First-principles data

Formula & System & Theory & Remark & Energy relative to F on the surface [eV] \\
\hline
subsurface F_i in Mo3Si(110) (Si termination) & the most weakly bound atom of an adsorbed layer of 10.3 F atoms/nm² (7 per cell), with the others left on the surface, most stable site up to 2.15 Å deep & rev-vdW-DF2 & this method missed its lab check on pure metals; reference state: metastable, as a structure with another adatom moved lies lower & 4.81 \\